## RbMgBO3 in P213
r²SCAN results
remark: signs depend on the cell's orientation
electronic contribution to the electro-optic coefficient r41: -0.18 pm/V

## Sr2LaSbO6 in P21/c, at 600 K
r²SCAN results
50% quantile of the κ_L-weighted phonon frequency distribution for a 100 nm grain size: 62 cm-1
90% quantile of the κ_L-weighted phonon frequency distribution for a 100 nm grain size: 260 cm-1

## CuMg₁₄AlO₁₆ in Pmmm, 600 K
r²SCAN results
lattice thermal conductivity (k_L): 5.9 W/(m K)
phonon thermal conductivity of the isotopically pure crystal: 6.0 W/(m K)
lattice thermal conductivity at a grain size of 100 nm: 4.5 W/(m K)
thermal diffusivity due to phonons: 1.4 mm²/s
heat capacity at constant volume (C_v): 4.12 MJ/(m³ K)
anharmonic linewidth/frequency (heat-capacity-weighted, %): 5.7

## Sc₂Se₂S in C2/m
r²SCAN results
rms displacement of Sc along the a axis at 298 K: 0.090 angstrom
rms displacement u_rms of Sc along [010] at T = 298 K: 0.089 angstrom
square root of the c-axis mean-square displacement (MSD) of Sc at 298 K: 0.095 angstrom
rms displacement of Se along the a axis at 298 K: 0.089 angstrom
rms displacement u_rms of Se along [010] at T = 298 K: 0.085 angstrom
square root of the c-axis mean-square displacement (MSD) of Se at 298 K: 0.089 angstrom

## Tb₂Se₃ (terbium(III) selenide) in Pnma
HSE06 results
ε_inf: 8.08
optical refractive index: 2.84
birefringence: 0.099
normal-incidence reflectivity from ε_∞: 0.230
electronic polarisability: 20.7 Å³ per formula unit

## Sr₂SnS₄ in Ama2, hole-type charge carriers
HSE06 + SOC results
thermopower at 600 K for a doping level of 1e+18 cm⁻³: 734 μV/K
thermopower at 600 K for a doping level of 1e+19 cm⁻³: 536 μV/K
thermopower at 600 K for a doping level of 1e+20 cm⁻³: 339 μV/K
thermopower at 600 K for a doping level of 1e+21 cm⁻³: 150 μV/K

## HgCd₂O₃ in R-3m
HSE06 + SOC results
ratio of electrical conductivity to relaxation time at 900 K without doping: 0.0037 ×10¹⁸ per Ω m s

## YCoGe2 in Cmcm
r²SCAN results
percentage change in lattice constant a for a volume change of 1%: 0.44
percent change in lattice parameter b per 1% change in volume: 0.25
axial strain ε_c (%) at a volume strain of 1%: 0.31